First-principles data

InGaZnO4 (amorphous), Zn atom (bonded to 5 O; 3.24 Å from the defect) at interstitial H (charge -1; as a hydroxyl; nearest metals Ga at 2.4 Å, Ga at 2.5 Å, Ga at 2.7 Å, In at 2.8 Å and Ga at 2.9 Å); HSE06 on r²SCAN geometries (remark: such values missed their lab check; a learned potential made the glass; it may ionize in a larger cell; metals trap two of the electrons, and in HSE06 such forms are almost never as stable as charge +1); quadrupole coupling C_Q of ⁶⁷Zn 10.7 MHz